Calculated properties

HSE06 ΔSCF on r2SCAN+rVV10 geometries gives a Si atom (bonded to 3 C and Cl) of intact adsorbed SiMe3Cl on Si0.5Ge0.5(100)-p(2×2) (clean, asymmetric-dimer model) (coverage 0.82 per nm²) (remark: not checked against measurements; one random arrangement of the alloy; at best metastable, as a reacted form is lower) a Si 2p3/2 CLS (ref.: Si bonded to 3 C and 1 Cl in gas-phase TMSCl) of -0.14 eV.
r2SCAN ΔSCF on r2SCAN+rVV10 geometries predicts that a Si atom (bonded to 4 F, and to O of the surface) of intact adsorbed SiF4 on pristine (-111) facet of m-HfO2 (coverage 0.76 per nm²) (remark: not checked against measurements; at best metastable, as a reacted form is lower) has a Si 2p3/2 CLS relative to Si coordinated to 4 F in an isolated SiF4 molecule of -2.94 eV, an initial-state term of ΔE_B(Si 2p3/2) relative to Si attached to 4 F in SiF4 gas of -0.90 eV and a Si 2p3/2 final-state shift (screening part only) vs. Si bonded to 4 F in SiF4(g) of -2.04 eV.